Computed values

transition-state theory on r²SCAN+rVV10 gives the reaction O-H* + HfCl4 → O-HfCl3* + HCl at a full inhibitor layer of dichlorodimethylsilane (bound by SiMe2Cl2 + H* → SiC2H6Cl* + HCl; 2.8 per nm²) on amorphous SiO2 surface with an OH density of 4.1 nm⁻² (1.45 nm² cell, gas at 10 Pa) (remark: not checked against measurements; one patch of a glass that a learned potential made; the slab has a lower form; with estimated vibrations) a log10 of the net rate per site in s⁻¹, ignoring competing reactions (150 °C) of -2.8, a log10 of the net rate per site in s⁻¹, ignoring competing reactions (250 °C) of -2.4 and a log10 of the net rate per site in s⁻¹, ignoring competing reactions (350 °C) of -2.1.